Simulation summary

In the lab, ZnGeP2 (chalcopyrite, I-42d) shows a hole mass of 0.5 m_e. r2SCAN gives orthorhombic ZnGeP2 in No. 26 a m*_DOS,e of 0.43 m0, a lightest principal electron mass of 0.14 m0, an electron effective mass in the heaviest direction of 0.45 m0, an energy of the next band above the CBM at the same k-point, relative to the CBM of 0.29 eV, a hole DOS mass of 0.54 m0 and a smallest principal effective mass of holes of 0.17 m0. Experimentally, Cu3SbS4 (I-42m) has a density of 4.687 g/cm³ (famatinite, 299 K, X-ray density). r2SCAN+rVV10 gives famatinite Cu3SbS4 a density of 4.78 g/cm3, a decomposition energy (negative if stable) of 17 meV atom⁻¹ and a cohesive energy per atom of 3.75 eV atom⁻¹. r2SCAN gives rhombohedral Li2Mg2In in No. 166 a fraction of incident solar radiation absorbed by a flat surface of 28 %, a localised surface plasmon Q factor (−ε_1/ε_2) for 250 nm light of 3.06, an optical reflectance for 250 nm light of 79 % and a visible light transmission (VLT) at 10 nm film thickness of 17 %. r2SCAN gives tetragonal Ca4MgTl5 in No. 123 a total magnetic moment per atom of 0.0 μB/atom. r2SCAN+rVV10, from the Fermi surface gives tetragonal TaSiAs in No. 129 an average Drude plasma frequency of 2.77 eV. PBE gives hexagonal KBaPdH3 in No. 194 a formation energy of -0.4 eV atom⁻¹. GW (G0W0@HSE06) gives rhombohedral Y2CO in No. 166 (start: HSE06) a calculated E_g of 0.5 eV. r2SCAN+rVV10 predicts that cubic BaH(BH4) in No. 216 has an atomic volume of 12 A^3/atom.